GGA-PBE gives CoNi5Al6 in P2/m (-0.8% biaxial strain in the (001) plane) a maximum distance from Co to its first-shell neighbors of 2.487 angstrom and an out-of-plane strain ε⊥ for the (001) orientation of 0.971 %. GGA-PBEsol predicts that La2Co3 in Cmce (+2.4% uniaxial strain along [001]) has a maximum distance from Co to its first-shell neighbors of 2.424 angstrom and a mean transverse normal strain of -1.036 %.